1. Ba3LaV2Mo2O12 in Pn-3m, No. 224: r2SCAN meta-GGA max. atomic moment 1.46 Bohr magnetons, saturation magnetization 0.00 T, Fermi-level spin polarization magnitude 0.00 %
2. LuInO3 in R-3, No. 148: r2SCAN meta-GGA bulk modulus K 170 GPa